1. BaTiO₃(001) surface (space group C2/m), film thickness 6.0 Å: r2SCAN+D3(BJ)-ATM E_vac − E_CBM 1.7 eV; vs experiment: BaTiO3 (P4mm): electron affinity = 3.82 eV
2. SrRuIrSi₂(100) surface (space group I-4m2), film thickness 12.5 Å: HSE06 calculated band gap 0.0 eV
3. Hf₅S₆Se₂Te₂ (space group Cm), Lu_Hf (next to 4 S, 1 Se and 1 Te), substitution level 1/10: HSE06+D3(BJ) calculated widest gap in the density of states around EF 0.301 eV, calculated HOMO-LUMO gap 0.000 eV
4. HfPtZn(100) surface (space group Cmcm), film thickness 8.6 Å: r2SCAN work function 4.5 eV
5. AlB2-type YB₂, vanadium substitutional on Y, substitution level 1/8: PET-OMAD-S (machine-learned potential) ΔE_sub 0.3 eV
6. NiSi₂, film with its surfaces parallel to the (311) planes, t ≈ 15 Å, outermost Si atoms replaced with Al: PBEsol near-Fermi-level density of states (DOS, window half-width ≈ 0.2 eV) 0.326 states/eV per atom
7. GdCuOSe (space group P4/nmm): PBEsol average volume per atom 16 Å³ per atom
8. La3CuSnS7 (space group P63), As substituting for S (site 3 of 3), 1 in 28: HSE06 calculated widest gap in the density of states around EF 1.482 eV, calculated HOMO-LUMO gap 0.993 eV, net magnetic moment of the simulation cell (spin only) 1 Bohr magnetons, largest atomic spin magnetic moment 0.311 Bohr magnetons
9. TmAl3 (space group Pm-3m): r2SCAN near-Fermi-level density of states (DOS, window half-width ≈ 0.2 eV) 1.723 states/eV per atom, ⟨vF⟩ 1.667 10⁵ m/s, spin polarization P close to the Fermi level -83.64 %, largest atomic spin magnetic moment 1.548 Bohr magnetons
10. Ti₄CoCu₃(100) surface (space group I4mm), film thickness 6.4 Å: r2SCAN+rVV10 work function 4.3 eV
11. Sr₂AcYO₄I₂ (space group Amm2): MACE-MPA-0+D3(BJ) (machine-learned potential) (remark: doubtful: the cell and its end members may not have kept one structure) SrAcO₂I–SrYO₂I mixing energy (I4mm endmembers as reference) 6.595 meV per atom
12. BaPt₂In (space group P6₃/mmc): r2SCAN+SOC (remark: doubtful) near-Fermi-level density of states (DOS, window half-width ≈ 0.4 eV) 0.385 states/eV per atom
13. IrRhNi₂Al₄, film with its surfaces parallel to the (11-20) planes, slab thickness ca. 8 Å, Miller indices {110} in the underlying cubic lattice, Ga substitution at the outermost Al positions: HSE06 calculated band gap 0.0 eV
14. Ir₃Co(100) surface (space group Imm2), film thickness 5.4 Å: PBEsol net spin moment 0.6 μB per atom
15. Mg₂IrInO₆ (space group R3): vdW-DF-cx (remark: not the ground state) largest atomic spin magnetic moment 1.110 Bohr magnetons
16. Ti4CrPd3 (space group P4/mmm): PBEsol+SOC near-Fermi-level density of states (DOS, window half-width ≈ 0.2 eV) 1.170 states/eV per atom
17. Pd₃TlH (space group Pm-3m), neutral V_Pd, 40-atom simulation cell: SCAN near-Fermi-level density of states (DOS, window half-width ≈ 0.4 eV) 0.136 states/eV per atom
18. RaB₂SnO₆ (space group R-3), neutral V_Ra, 40-atom simulation cell: HLE16 calculated widest gap in the density of states around EF 4.030 eV
19. Sc₄Pt₂AgCu (space group R-3m), neutral Cu_Ag, 32-atom simulation cell: r2SCAN near-Fermi-level density of states (DOS, window half-width ≈ 0.4 eV) 0.621 states/eV per atom
20. ZrSn₄S₁₀ (space group C2/m): rVV10 average volume per atom 24 Å³ per atom
21. TiCu₄ZnAl₂ (space group P4/mmm), Au_Zn, substitution level 1/4: HSE06 ΔE_sub 0.1 eV
22. ZrIrP (space group P-62m): PET-MAD-S 1.6 (machine-learned potential) bulk modulus B0 195 GPa
23. Ag₂TeSe₄ (space group Pbam), P_Se (2-fold site), substitution level 1/16: r2SCAN ⟨dNN⟩ at the dopant site 2.150 Å
24. Co₂S₂₅ (space group P1), small pair separation: DD-PBE0 calculated widest gap in the density of states around EF 1.082 eV, calculated HOMO-LUMO gap 1.082 eV, net magnetic moment of the simulation cell (spin only) 2 Bohr magnetons, largest atomic spin magnetic moment 1.802 Bohr magnetons
25. Ti2ZnGe3 (space group Amm2), (010) surface, 7.3 Å film: LDA (remark: doubtful: the cells may differ in a second way, such as a distortion that only some of them made, so their differences needn't come from the stated change) near-Fermi-level density of states (DOS, window half-width ≈ 0.2 eV) 0.733 states/eV per atom
26. MnAt₂ (space group C2/m), neutral Cuᵢ, 36-atom simulation cell: r2SCAN (remark: doubtful) net magnetic moment of the simulation cell (spin only) 0.000 Bohr magnetons, largest atomic spin magnetic moment 4.623 Bohr magnetons
27. MnS (space group I-4m2), P substituting for S, 1 in 16: PBEsol (remark: doubtful) net magnetic moment of the simulation cell (spin only) 0.022 Bohr magnetons, largest atomic spin magnetic moment 3.743 Bohr magnetons
28. Sn₆Si₅C (space group Cm): PBEsol near-Fermi-level density of states (DOS, window half-width ≈ 0.4 eV) 0.164 states/eV per atom
29. Ga2BP3 (space group Cm), (010) surface, 16.3 Å film: mBEEF ionization potential 5.6 eV
30. ZrFe₆P₄ (space group P-6m2), neutral P_Fe (11-fold site), 33 atoms per supercell, pure elements as reference: PBEsol E_form 2.2 eV
31. SrCuMnSe₃(010) surface (space group P2₁/m), film thickness 3.9 Å: HISS net spin moment 0.7 μB per atom
32. SnPt11Al4 (space group P4/mmm), middle pair: LDA near-Fermi-level density of states (DOS, window half-width ≈ 0.4 eV) 0.249 states/eV per atom